| Compound | Symmetry | Case | Method | Remark | Result |
|---|---|---|---|---|---|
| rhombohedral Ag3GeMg4 | R-3m | neutral missing magnesium atom (14-fold site), 32-atom cell | HSE06 | - | density of states within about 0.4 eV of the Fermi energy 0.245 states/eV per atom |
| SnGe5 | P21/m | Si substituting for Sn, 1 in 8 | r²SCAN+SOC | - | density of states within about 0.4 eV of the Fermi energy 0.038 states/eV per atom |
| PdAl2 | Fm-3m | Pb substituting for Pd, 1 in 16 | HSE06 | doubtful | density of states within about 0.4 eV of the Fermi energy 0.288 states/eV per atom |
| monoclinic RuSe8Ta3 | Cm | bismuth-on-selenium substitution (site 3 of 4), 1 in 16 | rVV10 | doubtful: it relaxed to a cell whose proportions differ from the given one's by over 8% | density of states within about 0.4 eV of the Fermi energy 0.457 states/eV per atom |
| rhombohedral MgPd4Sc2Sn | R-3m | neutral missing tin atom, 32-atom cell | r²SCAN+SOC | - | density of states within about 0.4 eV of the Fermi energy 0.491 states/eV per atom |
| trigonal HfN3Y2 | P-3m1 | tin-on-hafnium substitution, 1 in 4 | PBEsol | - | density of states within about 0.4 eV of the Fermi energy 0.223 states/eV per atom |
| trigonal Co3Ge6Ni3Zr | P31m | - | HSE06 | - | density of states within about 0.4 eV of the Fermi energy 0.327 states/eV per atom |
| tetragonal AgS4Zr2 | I4_1/amd | - | optB88-vdW | - | density of states within about 0.4 eV of the Fermi energy 0.411 states/eV per atom |
| tetragonal BiCoLa2Zn | P4/mmm | gold-on-zinc substitution, 1 in 6 | optB88-vdW | - | density of states within about 0.4 eV of the Fermi energy 0.441 states/eV per atom |
| tetragonal Ni3PtSi4Y2 | P-4m2 | - | SG4 | - | density of states within about 0.4 eV of the Fermi energy 0.475 states/eV per atom |
| trigonal S7TeVW3 | P3m1 | neutral missing sulfur atom (site 4 of 7), 36-atom cell | vdW-DF-C09 | - | density of states within about 0.4 eV of the Fermi energy 0.241 states/eV per atom; spin polarisation in the vicinity of the Fermi level -12.32 %; total spin moment per cell 1.746 μB; maximum local spin moment 0.506 μB |
| HfNi4Al3 | R-3m | Ga substituting for Al (8-fold site), 1 in 12 | HSE12s | - | density of states within about 0.4 eV of the Fermi energy 0.384 states/eV per atom |